Simulation summary

[r²SCAN+D3(BJ)-ATM] ordered Hf0.4Zr0.6Se2 in C2/m (remark: doubtful): CBM effective mass = 0.53 m_e
[r2SCAN] ZrNb2Si2C5 in P3m1, silicon-site boron (site 2 of 2), 1 of 8 replaced: density of states N(E) averaged over approximately EF ± 0.4 eV = 0.226 states/eV per atom
[PBEsol] InSn in P-6m2, (11-20) facet, 4.9 Å thin film: nearest-neighbor distance averaged over all atoms = 3.087 Å, distance between the top and bottom atomic planes of the slab = 3.286 Å, shortest interatomic distance = 3.019 Å
[MACE-MPA-0 (machine-learned potential)] TaNb2 in I4/mmm (remark: without LO-TO splitting): top zone-centre optical mode = 180 cm^-1
[HSE06] Hf2ZrNi2Si3 in C2/m, Ag substituting for Ni (site 1 of 2), 1 in 12: density of states N(E) averaged over approximately EF ± 0.4 eV = 0.344 states/eV per atom
[PET-OMat-S (machine-learned potential)] K2TiBrCl5 in I4mm: highest phonon frequency at q = 0 for the cell used in the calculation = 322.0 cm^-1
[r²SCAN+D3(BJ)] CaCuF6 in R-3, neutral copper vacancy defect, supercell size: 32 atoms: density of states N(E) averaged over approximately EF ± 0.4 eV = 0.202 states/eV per atom, spin polarization near the Fermi level = -96.45 %, M_tot per cell = 1 Bohr magnetons, highest spin magnetic moment among all atomic sites = 0.657 Bohr magnetons
[PET-OMat-S+D3(BJ) (machine-learned potential)] Cs2InBr2Cl3 in Fmm2: G_VRH = 3.45 GPa, E_VRH = 9.31 GPa, highest phonon frequency at q = 0 for the cell used in the calculation = 298.6 cm^-1, ΔE_mix vs. I4mm Cs2InCl5 and I4mm Cs2InBr5 = 2.409 meV/atom, νH = 0.349, longitudinal acoustic velocity (polycrystalline average) = 2.061 km s⁻¹
[HSE06] ordered PbS0.4Se0.2Te0.4 in C2/m, (010) facet, 8.7 Å thin film: surface formation energy = 0.21 J m-2
[PBEsol] Ti4AuC2As in P-6m2: elastic constant C33 = 297.2 GPa, elastic constant C44 = 75.15 GPa, νH = 0.372, longitudinal acoustic velocity (polycrystalline average) = 5.629 km s⁻¹, transverse sound velocity vt of the polycrystalline aggregate = 2.539 km s⁻¹, ΘD (elastic) = 360.5 K
[r2SCAN] Ge2SiN4 in R3m, silicon-site gallium (4-fold site), 1 of 4 replaced: substitutional energy = 2.63 eV
[SevenNet-l3i5 (machine-learned potential)] Ca2Pt3Cu in R-3m, neutral Cu vacancy, 24-atom cell, from the pure elements: formation enthalpy = 0.87 eV
[DD-PBE0] K3BiAs6Se12 in P-3, neutral native selenium interstitial, supercell size: 44 atoms: computed largest gap near EF = 2.265 eV, computed E_LUMO − E_HOMO = 2.265 eV
[r²SCAN+D4] SrAg9Zn3 in C2/m, neutral zinc vacancy defect (10-fold site), supercell size: 26 atoms: density of states N(E) averaged over approximately EF ± 0.4 eV = 0.314 states/eV per atom
[r²SCAN+SOC] ordered Hf0.5Zr0.5Ir2Zn in P4/mmm (remark: doubtful): density of states N(E) averaged over approximately EF ± 0.4 eV = 0.174 states/eV per atom
[r²SCAN+SOC] U3Si in I4/mcm, (101) surface, 9.7 Å film: density of states N(E) averaged over approximately EF ± 0.2 eV = 2.362 states/eV per atom